## non-crystalline Ga₂O₃, Ga atom (bonded to 5 O at 1.83 to 2.29 Å), no defects, quench #7
DFT-r2SCAN results
remark: such values missed their lab check; a learned potential made the glass
quadrupole coupling C_Q of ⁷¹Ga: 18.3 MHz
field-gradient asymmetry η: 0.49

## amorphous InGaZnO_x (In/Ga/Zn molar ratio 1/2/1), Ga atom (bonded to 4 O; 3.61 Å from the defect) at an O vacancy (charge 0; the missing O was bonded to 1 In and 2 Ga; nearest metals Ga at 1.5 Å, Ga at 1.8 Å, In at 2.9 Å, In at 2.9 Å and Zn at 3.2 Å)
DFT-r2SCAN results
remark: such values missed their lab check; a learned potential made the glass
quadrupole coupling C_Q of ⁷¹Ga: 16.3 MHz
field-gradient asymmetry η: 0.60

## amorphous In-Ga-Zn oxide (In:Ga:Zn = 3:1:1), Ga atom (bonded to 4 O; 3.69 Å from the defect) at an O vacancy (charge 0; the missing O was bonded to 3 In; nearest metals In at 1.7 Å, In at 1.9 Å, In at 2.0 Å, In at 3.6 Å and Zn at 3.7 Å)
LAK on r2SCAN geometries results
remark: such values missed their lab check; a learned potential made the glass; the sign means little, as η is near 1
quadrupole coupling C_Q of ⁷¹Ga: 22.8 MHz

## amorphous InGaZnO_x (In/Ga/Zn molar ratio 1/4/1), Ga atom (bonded to 5 O; to 4 O without the defect; 3.27 Å from the defect) at interstitial H (charge -1; as H on metal; nearest metals Ga at 1.6 Å, Ga at 1.6 Å, Ga at 2.5 Å, Ga at 3.1 Å and Ga at 3.3 Å)
HSE06 on r2SCAN geometries results
remark: such values missed their lab check; a learned potential made the glass; usually not the lowest form at this charge; includes a lasting rearrangement of the glass
quadrupole coupling C_Q of ⁷¹Ga: 15.1 MHz

## amorphous InGaZnO_x (In/Ga/Zn molar ratio 5/1/3), Ga atom (bonded to 4 O; 3.70 Å from the defect) at an O vacancy with one H 2.4 Å away (charge -1; as H on metal; the missing O was bonded to 2 In, 1 Ga and 1 Zn; the metals nearest to the vacant site are In at 1.5 Å, In at 1.8 Å, Zn at 2.6 Å, Ga at 2.9 Å and Zn at 3.7 Å)
HSE06 on r2SCAN geometries results
remark: such values missed their lab check; a learned potential made the glass; it may ionize in a larger cell; metals trap two of the electrons, and in HSE06 such forms are almost never as stable as charge +1
quadrupole coupling C_Q of ⁷¹Ga: -8.8 MHz

## Ga-Zn-O in the amorphous phase (Ga:Zn at. ratio 2:1), Ga atom (bonded to 5 O; 3.05 Å from the defect) at interstitial H (charge -1; as a hydroxyl; nearest metals Ga at 2.4 Å, Ga at 2.6 Å, Ga at 2.8 Å, Ga at 2.9 Å and Ga at 3.1 Å)
HSE06 on r2SCAN geometries results
remark: such values missed their lab check; a learned potential made the glass; metals trap two of the electrons
quadrupole coupling C_Q of ⁷¹Ga: 18.9 MHz

## Ga-Zn-O in the amorphous phase (Ga:Zn at. ratio 1:2), Ga atom (bonded to 4 O; 2.63 Å from the defect) at an O vacancy holding two H (charge +2; as one H on metal and a hydroxyl; the missing O was bonded to 1 Ga and 3 Zn; nearest metals Ga at 1.7 Å, Zn at 2.1 Å, Zn at 2.3 Å, Zn at 2.9 Å and Ga at 3.4 Å)
HSE06 on r2SCAN geometries results
remark: such values missed their lab check; a learned potential made the glass
quadrupole coupling C_Q of ⁷¹Ga: 9.5 MHz

## amorphous In-Ga-Zn oxide (In:Ga:Zn = 2:3:1), Ga atom (bonded to 5 O; 3.91 Å from the defect) at an O vacancy holding two H (charge +2; as one H on metal and a hydroxyl; the missing O was bonded to 1 In, 2 Ga and 1 Zn; nearest metals Ga at 1.8 Å, Ga at 2.3 Å, In at 2.4 Å, Zn at 2.8 Å and Ga at 3.4 Å)
LAK on r2SCAN geometries results
remark: such values missed their lab check; a learned potential made the glass
quadrupole coupling C_Q of ⁷¹Ga: -12.8 MHz

## amorphous InGaZnO_x (In/Ga/Zn molar ratio 1/1/2), Ga atom (bonded to 4 O; 3.13 Å from the defect) at an O vacancy (charge 0; the missing O was bonded to 1 In, 1 Ga and 2 Zn; nearest metals Ga at 1.6 Å, In at 1.6 Å, Zn at 2.7 Å, Zn at 2.9 Å and Ga at 3.1 Å)
LAK on r2SCAN geometries results
remark: such values missed their lab check; a learned potential made the glass
quadrupole coupling C_Q of ⁷¹Ga: 22.3 MHz

## amorphous InGaZnO₄ quenched at 270 K/ps, Ga atom (bonded to 5 O; 3.51 Å from the defect) at an O vacancy with one H 3.5 Å away (charge -1; as H on metal; the missing O was bonded to 1 In and 3 Zn; the metals nearest to the vacant site are In at 1.6 Å, In at 1.8 Å, Zn at 2.0 Å, Zn at 3.6 Å and In at 3.9 Å)
HSE06 on r2SCAN geometries results
remark: such values missed their lab check; a learned potential made the glass; metals trap two of the electrons, and in HSE06 such forms are almost never as stable as charge +1; includes a lasting rearrangement of the glass
quadrupole coupling C_Q of ⁷¹Ga: -18.0 MHz

## Ga-Zn-O in the amorphous phase (Ga:Zn at. ratio 5:1), Ga atom (bonded to 5 O; 3.84 Å from the defect) at an O vacancy holding one H (charge +1; as H on metal; the missing O was bonded to 3 Ga; nearest metals Ga at 1.7 Å, Ga at 1.8 Å, Ga at 2.6 Å, Ga at 3.3 Å and Ga at 3.4 Å)
DFT-r2SCAN results
remark: such values missed their lab check; a learned potential made the glass; includes a lasting rearrangement of the glass
quadrupole coupling C_Q of ⁷¹Ga: 6.3 MHz
field-gradient asymmetry η: 0.75

## In-Ga-O in the amorphous phase (In:Ga at. ratio 1:5), Ga atom (bonded to 5 O at 1.83 to 2.12 Å), no defects, quench #3
DFT-r2SCAN results
remark: such values missed their lab check; a learned potential made the glass
quadrupole coupling C_Q of ⁷¹Ga: -23.5 MHz
field-gradient asymmetry η: 0.73

## amorphous In-Ga-Zn oxide (In:Ga:Zn = 3:1:2), Ga atom (bonded to 4 O; to 5 O without the defect; 2.14 Å from the defect) at an O vacancy (charge +2; the missing O was bonded to 2 In, 1 Ga and 1 Zn; nearest metals In at 2.0 Å, Ga at 2.1 Å, In at 2.6 Å, Zn at 2.8 Å and Zn at 3.2 Å)
HSE06 on r2SCAN geometries results
remark: such values missed their lab check; a learned potential made the glass; includes a lasting rearrangement of the glass
quadrupole coupling C_Q of ⁷¹Ga: 21.1 MHz

## In-Ga-O in the amorphous phase (In:Ga at. ratio 1:2), Ga atom (bonded to 5 O; 2.62 Å from the defect) at an O vacancy (charge +2; the missing O was bonded to 1 In and 2 Ga; nearest metals Ga at 2.1 Å, In at 2.1 Å, Ga at 2.2 Å, Ga at 2.6 Å and Ga at 3.4 Å)
LAK on r2SCAN geometries results
remark: such values missed their lab check; a learned potential made the glass; the sign means little, as η is near 1
quadrupole coupling C_Q of ⁷¹Ga: -5.9 MHz

## amorphous InGaZnO_x (In/Ga/Zn molar ratio 1/3/6), Ga atom (neighbours O at 1.83, 1.83, 1.85 and 1.93 Å; nearest metal Ga at 3.01 Å; 2.48 Å from the defect) at interstitial H (charge +1; as a hydroxyl; nearest metals Ga at 2.4 Å, Ga at 2.5 Å, Zn at 2.8 Å, In at 3.4 Å and Zn at 3.5 Å)
HSE06 on r2SCAN geometries results
remark: such values missed their lab check; a learned potential made the glass
quadrupole coupling C_Q of ⁷¹Ga: 19.8 MHz
field-gradient asymmetry η: 0.57

## amorphous InGaZnO_x (In/Ga/Zn molar ratio 1/3/2), Ga atom (neighbours O at 1.90, 1.95, 1.98 and 2.03 Å; H at 1.69 Å; nearest metal Zn at 2.82 Å; 1.69 Å from the defect) at an O vacancy with one H 3.9 Å away (charge -1; as H on metal; the missing O was bonded to 1 Ga and 3 Zn; the metals nearest to the vacant site are Ga at 1.6 Å, Zn at 1.6 Å, Ga at 2.0 Å, Ga at 3.2 Å and Ga at 3.3 Å)
LAK on r2SCAN geometries results
remark: such values missed their lab check; a learned potential made the glass; it may ionize in a larger cell; metals trap two of the electrons, and in HSE06 such forms are almost never as stable as charge +1
quadrupole coupling C_Q of ⁷¹Ga: -20.3 MHz
field-gradient asymmetry η: 0.77

## In-Ga-O in the amorphous phase (In:Ga at. ratio 1:1), Ga atom (bonded to 4 O; 3.05 Å from the defect) at an O vacancy holding two H (charge +2; as one H on metal and a hydroxyl; the missing O was bonded to 3 Ga; nearest metals Ga at 1.9 Å, Ga at 2.0 Å, Ga at 2.4 Å, In at 3.3 Å and Ga at 3.3 Å)
LAK on r2SCAN geometries results
remark: such values missed their lab check; a learned potential made the glass
quadrupole coupling C_Q of ⁷¹Ga: 12.3 MHz

## amorphous InGaZnO_x (In/Ga/Zn molar ratio 3/2/1), Ga atom (bonded to 4 O at 1.78 to 1.87 Å), no defects, quench #8
DFT-r2SCAN results
remark: such values missed their lab check; a learned potential made the glass
quadrupole coupling C_Q of ⁷¹Ga: -15.2 MHz
field-gradient asymmetry η: 0.56

## amorphous In-Ga-Zn oxide (In:Ga:Zn = 1:1:4), Ga atom (bonded to 4 O; 3.72 Å from the defect) at an O vacancy holding one H (charge +1; as H on metal; the missing O was bonded to 1 Ga and 2 Zn; nearest metals Ga at 1.8 Å, Zn at 2.1 Å, Zn at 2.8 Å, Zn at 3.2 Å and Zn at 3.3 Å)
LAK on r2SCAN geometries results
remark: such values missed their lab check; a learned potential made the glass
quadrupole coupling C_Q of ⁷¹Ga: 19.9 MHz

## Ga-Zn-O in the amorphous phase (Ga:Zn at. ratio 1:1), Ga atom (bonded to 4 O; to 5 O without the defect; 3.90 Å from the defect) at an O vacancy (charge 0; the missing O was bonded to 2 Ga and 1 Zn; nearest metals Ga at 1.5 Å, Ga at 1.7 Å, Ga at 3.5 Å, Ga at 3.6 Å and Zn at 3.6 Å)
HSE06 on r2SCAN geometries results
remark: such values missed their lab check; a learned potential made the glass; includes a lasting rearrangement of the glass
quadrupole coupling C_Q of ⁷¹Ga: -20.8 MHz

## In-Ga-O in the amorphous phase (In:Ga at. ratio 3:1), Ga atom (bonded to 4 O at 1.82 to 1.95 Å), no defects, quench #7
DFT-r2SCAN results
remark: such values missed their lab check; a learned potential made the glass
quadrupole coupling C_Q of ⁷¹Ga: 23.6 MHz
field-gradient asymmetry η: 0.29

## amorphous InGaZnO_x (In/Ga/Zn molar ratio 5/1/6), Ga atom (bonded to 4 O at 1.85 to 1.90 Å), no defects, quench #5
DFT-r2SCAN results
remark: such values missed their lab check; a learned potential made the glass; the sign means little, as η is near 1
quadrupole coupling C_Q of ⁷¹Ga: 25.2 MHz
field-gradient asymmetry η: 0.96

## In-Ga-O in the amorphous phase (In:Ga at. ratio 2:1), Ga atom (bonded to 5 O; 3.99 Å from the defect) at an O vacancy (charge 0; the missing O was bonded to 4 In; nearest metals In at 1.6 Å, In at 2.2 Å, In at 2.2 Å, In at 2.6 Å and In at 3.6 Å)
HSE06 on r2SCAN geometries results
remark: such values missed their lab check; a learned potential made the glass
quadrupole coupling C_Q of ⁷¹Ga: -29.2 MHz